{"compound": "Y6MoO12", "space_group": "R-3", "method": "r²SCAN+rVV10", "theoretical energy band gap [eV]": 2.6}
{"compound": "Sr6HfO8", "space_group": "Fm-3m", "method": "HSE06 hybrid DFT", "static relative permittivity": 14}
{"compound": "(112)-oriented ZrAl2Si surface", "space_group": "I4/mmm", "method": "r2SCAN meta-GGA", "r2SCAN-calculated chlorine adsorption energy ΔE_Cl [eV]": -1.599}
{"compound": "AgZn2GaSe4", "space_group": "I-42m", "method": "NEVPT2", "Co²⁺ ⁴T_1(F) absorption band energy [eV]": 0.791, "d–d excitation energy to the ⁴T_1(P) state of Co(II) [eV]": 2.33}
{"compound": "Zr4CN3", "space_group": "C2/m", "method": "r2SCAN meta-GGA", "bulk modulus B [GPa]": 254}
{"compound": "diopside (CaMgSi2O6)", "space_group": "C2/c", "method": "derived from a search for surface states (r²SCAN)", "remark": "may differ on a face or cut of like energy", "semilocal E_g(surface)/E_g(bulk) [%]": 86}
{"compound": "Lu24YCu23O72", "space_group": "P-1", "method": "r²SCAN+U", "enthalpy of formation [eV atom⁻¹]": -2.3}
{"compound": "Hf4BN2", "space_group": "C2/m", "method": "r2SCAN meta-GGA", "bulk modulus B [GPa]": 191}
{"compound": "Hf4O", "space_group": "Cmce", "method": "r2SCAN meta-GGA", "bulk modulus B [GPa]": 146}
{"compound": "Eu2In3Al", "space_group": "P3m1", "method": "r2SCAN meta-GGA", "remark": "the magnetic order is undecided", "largest local moment [Bohr magnetons]": 6.88, "magnetisation μ_0M [T]": 1.02, "spin polarization ratio at the Fermi energy (absolute value) [%]": 63, "energy gain of the FM state over the most stable alternative spin configuration [meV per magnetic atom]": 9}
{"compound": "Sb8Te3S9", "space_group": "P-1", "method": "HSE06+D3", "theoretical energy band gap [eV]": 1.3}
{"compound": "tetragonal TlInSe2", "space_group": "I4/mcm", "method": "r²SCAN+rVV10", "enthalpy of formation [eV atom⁻¹]": -0.7}